First-principles data

Task: estimate the r²SCAN result for W on In's site near the interface of amorphous HfO2 on amorphous In3GaZn2O8 (0.7 Å into the amorphous In3GaZn2O8 from interface 2, at a site bonded to 6 O, Fermi level at the VBM of amorphous In3GaZn2O8, against bcc W and tetragonal In) (remark: one site in one model; not converged with the cell's size; not checked against measurements).
Answer: E^f (q = +2) -3.22 eV

Task: estimate the HSE06 result for a Si monovacancy near the interface between HfO2 and Si(001) (1.6 Å into the Si from interface 2, the lower (001) face of Si against HfO2, at a site bonded to 4 Si, Fermi level at the VBM of Si, against Si) (remark: one site in one model; includes a wider rearrangement of the stack; not checked against measurements).
Answer: E^f (q = -2) 4.27 eV

Task: estimate the RPBE//rev-vdW-DF2 result for Al(C2H5)(EtCp) adsorbed on Al-terminated NiAl(100) (remark: the same calculation in rev-vdW-DF2 missed its lab check; an adsorbate's ring lies on the surface, and has nearly left its metal; some starts fell apart, so it may be short-lived).
Answer: E_form (ref. Al(s), CH4(g), H2(g)) 8.83 eV

Q: What does HISS give for a vacant O site near the amorphous Al2O3/monolayer MoS2 interface (Al2O3 (amorphous), 6.3 Å in from interface 2, site with aluminum coordination 3, μ_e at the valence band top of MoS2 (monolayer), energy referred to O2 molecules) (remark: one site in one model; includes a wider rearrangement of the stack; an unsure charge correction; not checked against measurements)?
A: The E^f (q = +1) is 3.44 eV.

Task: estimate the HSE06 result for In_P near the Al2O3/In-terminated InP(001) interface (7.8 Å into the InP from interface 2, the lower cation-terminated (001) face of InP against Al2O3, at a site bonded to 4 In, Fermi level at the VBM of InP, against tetragonal In and black P) (remark: one site in one model; includes a wider rearrangement of the stack; a hybrid's energy for a metal is a doubtful reference; not checked against measurements).
Answer: E^f (q = +3) 1.94 eV

Task: estimate the HISS result for interstitial H near the interface of amorphous Al2O3 on SnO(001) (5.3 Å into the SnO from interface 2, bonded to 1 O at charge +1, bonded to 2 Sn at charge -1, Fermi level at the VBM of SnO, against H2 molecules) (remark: one site in one model; not checked against measurements).
Answer: E^f (q = +1) 0.82 eV, E^f (q = 0) 1.77 eV and E^f (q = -1) 1.94 eV

Q: What does optB88-vdW//rev-vdW-DF2 give for SiH3SiH2SiH2 on the N(CH3)2-modified NbSi2(10-12) slab (silicon termination, initial N(CH3)2 surface density 3.9 per nm²) (A = 1.53 nm²) (remark: the same calculation in rev-vdW-DF2 missed its lab check on clean surfaces; the layer rearranges into a higher form than its reference, and a lower one may exist; an adsorbate has partly split; an adsorbed state may be short-lived)?
A: The ΔE_f [SiH4(g)/H2(g) reference] is -0.35 eV and the change in adsorption energy relative to the clean surface (positive = weaker binding) is 1.06 eV.

Task: estimate the rev-vdW-DF2 result for CH3CHOH adsorbed on Ir(111) precovered with 1.9 hfac per nm² (1.61 nm² cell, hfac: hexafluoroacetylacetonate) (remark: this method missed its lab check on clean surfaces).
Answer: formation energy relative to CH4(g), H2O(g) and H2(g) 1.11 eV

Task: estimate the optB88-vdW//rev-vdW-DF2 result for SiH3SiH2SiH2 adsorbed on Si-terminated PtSi(011) (b < a < c) precovered with 5.1 F nm⁻² (A = 1.58 nm²) (remark: the same calculation in rev-vdW-DF2 missed its lab check on clean surfaces).
Answer: ΔE_f [SiH4(g)/H2(g) reference] -0.43 eV and change in adsorption energy relative to the clean surface (positive = weaker binding) 0.65 eV

Task: estimate the optB88-vdW//rev-vdW-DF2 result for atomic O on CH3-precovered Ru(0001) (5.9 CH3/nm²) (A = 1.02 nm²) (remark: the same calculation in rev-vdW-DF2 missed its lab check on clean surfaces).
Answer: ΔE_f [H2O(g)/H2(g) reference] -0.55 eV and change in adsorption energy relative to the clean surface (positive = weaker binding) 0.13 eV

Q: What does r²SCAN+rVV10//rev-vdW-DF2 give for additional H adatom on Ni/Si-terminated NiSi(111) already covered with 2.6 H per nm² (A = 1.16 nm²) (remark: the same calculation in rev-vdW-DF2 missed its lab check on clean surfaces)?
A: The formation energy referenced to gas-phase H2 is -0.32 eV and the change in adsorption energy relative to the clean surface (positive = weaker binding) is 0.43 eV.

Q: What does HISS give for interstitial O near the interface of SiO2 on 4H-SiC(11-20) (0.8 Å into the amorphous SiO2 from interface 1, bonded to 2 Si at charge 0, bonded to 2 Si at charge -2, Fermi level at the VBM of 4H-SiC, against O2 molecules) (remark: one site in one model; its rebonding leaves an atom further out short of a bond; its depth differs with its charge; not checked against measurements)?
A: The E^f (q = -1) is 1.40 eV.